First-principles data

r2SCAN+rVV10 with HSE06 band edges gives tetragonal InGaSb₂(112) [zincblende (110)] deposited on tetragonal CdZnTe₂(112) [zincblende (110)], coincidence cell 2 (remark: not checked against measurements) a valence offset (film less substrate) of 0.78 eV and a conduction offset (film less substrate) of -0.64 eV.
r2SCAN+rVV10 predicts that the Zn(0001)–orthorhombic perovskite-structured CaZrO₃(001) interface (remark: this method failed a lab check: a work of adhesion's change between two substrates) has a work of separation of 0.74 J/m² and a work of adhesion (at most twice the metal's surface energy) of 0.74 J/m².
r2SCAN+rVV10 with HSE06 band edges predicts that tetragonal Cu₂HgGeS₄(001) contacted by hexagonal AuSn(101̄0) (remark: this method failed a lab check: a barrier's change between two metals on one substrate) has an electron barrier of -0.09 eV and a hole barrier of 1.18 eV.
r2SCAN+rVV10 predicts that rhombohedral ZnPtF₆(112̄0) deposited on cubic NaCl(100) has a work of separation of 0.45 J/m², a shortest distance across of 2.21 Å and an interface dipole of 1.36 eV.
r2SCAN+rVV10 predicts that L12 HfIr₃(110) deposited on tetragonal Zr₉S₂(110) has a work of separation of 6.02 J/m², a shortest distance across of 2.52 Å and a contact potential of 1.18 eV.
dielectric-dependent PBE0 predicts that an In₀.₇Er₀.₃O₁.₅ gate dielectric on GaN (remark: a learned potential made the glass; 4f levels left out) has a calculated insulator gap of 3.349 eV.
r2SCAN gives largely disordered AlBe/HfO₂ (remark: a learned potential made the glass) a work function of the parted electrode of 4.180 eV and a unrelaxed work of separation of 2.473 J/m².
a dielectric-dependent hybrid with spin–orbit coupling predicts that the interface of β-Al₀.₇₅Ga₁.₂₅O₃ with β-Al₀.₂₅In₀.₂₅Ga₁.₅O₃ on a (001) β-Al₀.₅Ga₁.₅O₃ substrate has an electron barrier from the first layer into the second of -0.658 eV, a calculated first layer's gap of 5.868 eV and a calculated second layer's gap of 5.112 eV.
r2SCAN+rVV10 with HSE06 band edges gives Fm-3m ScSe(100) on Fm-3m GeTe(100) (remark: this method failed a lab check: a barrier's change between two metals on one substrate) an electron barrier of -0.01 eV and a hole barrier of 0.29 eV.
r2SCAN with HSE06 band edges gives a GdSi₂/Si(100) Schottky junction, with As segregation (remark: this method failed its lab check; 4f levels left out) an electron barrier of 0.41 eV and a hole barrier of 0.71 eV.
r2SCAN+rVV10 predicts that Fm-3m HfN(100) on I-42d CuPN2(101) (remark: this method failed a lab check: work of separation) has a work of separation of 2.71 J/m².
r2SCAN+rVV10 predicts that rhombohedral Ba₂BiSbO₆(101̄4) deposited on cubic MgRh₂O₄(110) has a work of separation of 2.22 J/m², a shortest distance across of 2.00 Å and an interface dipole of -0.52 eV.
r2SCAN+rVV10 with HSE06 band edges gives hexagonal InN(112̄0) deposited on tetragonal AlGaAs₂(100) [zincblende (110)] a valence offset (film less substrate) of -1.15 eV and a conduction offset (film less substrate) of -2.21 eV.
r2SCAN+rVV10 with HSE06 band edges predicts that cubic GeTe(100) contacted by AlB2-type YSi₂(101̄1) (remark: this method failed a lab check: a barrier's change between two metals on one substrate) has an electron barrier of 0.25 eV and a hole barrier of 0.03 eV.
r2SCAN+rVV10 predicts that Fm-3m Li2Se(111) on R-3m CaCN2(01-12) has a work of separation of 0.62 J/m², a shortest distance across of 2.01 Å and an interface dipole of 0.14 eV.
r2SCAN+rVV10 gives TiO₂(101) (I4₁/amd) deposited on tetragonal AlInAs₂(100) [zincblende (110)] a work of separation of 0.52 J/m², a shortest distance across of 1.78 Å and an interface dipole of 0.43 eV.